First-principles data

Task: estimate the DD-RSH-CAM result for a lanthanum-for-scandium substitution in Al7ScN8 (Cm) (an ordered alloy).
Answer: E_ZPL (electron capture, initial charge +1) 4.49 eV, E_rel (e⁻ capture at q = +1) 0.83 eV, avg. phonon energy (e⁻ capture at q = +1) 71 meV, lower bound on the HR factor for electron capture at charge +1 11.6, classical electron capture barrier ΔEb (initial charge +1) 4.05 eV and Eem (radiative e⁻ capture, initial charge +1) 3.66 eV